Task: estimate the r2SCAN molecular dynamics result for the recoil ejection of Si(OH)2 from the surface of α-quartz SiO2(0001) hydroxylated with 9.7 geminal silanols per nm² (outward normal recoil of the entire Si(OH)2 group, E = 17.04 eV (2 Si-O bonds to the substrate, Si depth 1.00 Å from the topmost atom), 1.44 nm² lateral cell, 0 K, 1 trajectory, ejected fragment = kicked atoms + ligands carried along − any that split off) (remark: may be off, as the trajectory didn't conserve energy well).
Answer: rise of the departing fragment (at 7.45 fs) 0.53 Å, rise of the departing fragment (at 16.48 fs) 1.07 Å, rise of the departing fragment (at 26.6 fs) 1.54 Å, rise of the departing fragment (at 42.45 fs) 2.01 Å, rise of the departing fragment (at 72.28 fs) 2.51 Å and rise of the departing fragment (at 119.58 fs) 3.01 Å

Task: estimate the DFT-r2SCAN result for a pair made of a N-for-As substitution and a Si-for-As substitution in zinc-blende AsGa in F-43m (charge -1, Cs symmetry, local vibrational mode: the 2nd highest of 6).
Answer: share of the mode's kinetic energy (on the defect's N) 0.94 and angle of the motion from a ⟨110⟩ direction (for the defect's N) 0 degrees